CoBO3 (space group P-31c, trigonal) by r2SCAN meta-GGA -> energy of formation -1.85 eV per atom
KCuO2 (space group Cmcm) by r2SCAN+U -> energy of formation -1.14 eV per atom
CrRhF6 (space group R-3, rhombohedral) by r2SCAN+U -> energy of formation -2.42 eV per atom
ZrW2O8 (space group C2/c) by HSE06 hybrid DFT -> energy of formation -2.49 eV per atom
Ba2SrCaIn2Sb2O12 (space group P1, triclinic) by HSE06 hybrid DFT -> energy of formation -2.18 eV per atom
CsScBr4 (space group P-1) by HSE06 hybrid DFT -> energy of formation -1.98 eV per atom
YTe3 (space group P21/m, monoclinic) by r2SCAN+rVV10 -> energy of formation -0.95 eV per atom
ZrTiN2 (space group P63/mmc) by HSE06 hybrid DFT -> energy of formation -1.75 eV per atom
Zn2In3GaO8 (space group R-3m, rhombohedral) by HSE06 hybrid DFT -> energy of formation -1.63 eV per atom
LiTiAl2 (space group I4/mmm) by r2SCAN meta-GGA -> energy of formation -0.14 eV per atom
SiC (space group Pa-3) by r2SCANh -> energy of formation 0.20 eV per atom [experiment: SiC (phase not stated): formation enthalpy -65.3 kJ/mol (298 K)]
K2Cd3Te4 (space group Pnma, orthorhombic) by r2SCAN+rVV10 -> energy of formation -0.80 eV per atom
Cs2TlAs3P4 (space group Pnma, orthorhombic) by r2SCAN+rVV10 -> energy of formation -0.35 eV per atom
CaCdO2 (space group R-3m, rhombohedral) by r2SCAN+rVV10 -> energy of formation -2.31 eV per atom
Cs3SrSiS4I (space group P21/c) by r2SCAN meta-GGA -> energy of formation -1.63 eV per atom
Zn4MnO5 (space group I-4m2, tetragonal) by r2SCAN+U -> energy of formation -1.75 eV per atom